Calculated properties

According to DFT (PBEsol), the (111) facet of body-centered cubic tantalum (film 8.5 angstroms in thickness) has a density of states within about 0.2 eV of the Fermi level of 1.250 states/eV per atom.
According to DFT (PBEsol), the (110) facet of NiRu (P4/mmm) (film 10.9 angstroms in thickness) has a density of states within about 0.2 eV of the Fermi level of 1.560 states/eV per atom.
According to DFT (PBEsol), the (110) facet of cubic zirconium nitride (film 6.5 angstroms in thickness) has a density of states within about 0.2 eV of the Fermi level of 0.461 states/eV per atom.
At the WC level, the (001) facet of Fe₃Ni₂ (C2/m) (film 16.5 angstroms in thickness) shows a density of states within about 0.2 eV of the Fermi level of 0.909 states/eV per atom, a spin polarisation near the Fermi level of -62.82 % and a largest spin moment on one atom of 2.825 μB.
According to DFT (PBE), the (100) surface of MnFeGe4 (I422) (5.9 Å film) has a density of states within about 0.2 eV of the Fermi level of 0.631 states/eV per atom and a largest spin moment on one atom of 2.237 μB.
At the DFT-LDA level, the (001) facet of Hf₂ZrMoPb₂ (Immm) (film 22.7 angstroms in thickness) shows a density of states within about 0.2 eV of the Fermi level of 0.542 states/eV per atom.
At the r2SCAN+rVV10 level, the (0001) surface of Au2Ag (P-3m1) (14.1 Å film) shows a density of states within about 0.2 eV of the Fermi level of 0.261 states/eV per atom.
At the DFT (PBE) level, the (11-20) facet of HfNbAlC (P-3m1) (film 8.0 angstroms in thickness) shows a density of states within about 0.2 eV of the Fermi level of 0.685 states/eV per atom.
At the DFT (PBE) level, the (111) facet of Cu3Au-type MnPt₃ (film 8.9 angstroms in thickness) shows a density of states within about 0.2 eV of the Fermi level of 0.978 states/eV per atom, a spin polarisation near the Fermi level of 6.07 % and a largest spin moment on one atom of 3.868 μB.
At the optB88-vdW level, the (10-11) surface of hcp Rh (P63/mmc) (4.2 Å film) shows a density of states within about 0.2 eV of the Fermi level of 2.131 states/eV per atom.
According to DFT (PBE), a thin (11-20)-oriented layer of CrNbC₂ (ca. 7 Å thick, in the ordered crystal's own setting) (remark: doubtful) has a density of states within about 0.2 eV of the Fermi level of 0.845 states/eV per atom.
At the PBEsol+D3 level, the (11-20) surface of Pb3Ge2Si (P3m1) (9.0 Å film) (remark: doubtful) shows a density of states within about 0.2 eV of the Fermi level of 0.159 states/eV per atom.
At the DFT (PBE) level, the (001) facet of bcc indium (film 7.6 angstroms in thickness) shows a density of states within about 0.2 eV of the Fermi level of 0.410 states/eV per atom.
At the DFT (PBE) level, a free-standing 2D crystal of germanium diselenide (P-3m1) (1L) shows a density of states within about 0.2 eV of the Fermi level of 0.303 states/eV per atom.
According to DFT (PBEsol), the (001) facet of CoNi₂Si₆ (Immm) (film 17.0 angstroms in thickness) has a density of states within about 0.2 eV of the Fermi level of 0.166 states/eV per atom.
At the vdW-DF-cx level, the (110) surface of TiSiGe (F222) (8.5 Å film) shows a density of states within about 0.2 eV of the Fermi level of 0.566 states/eV per atom.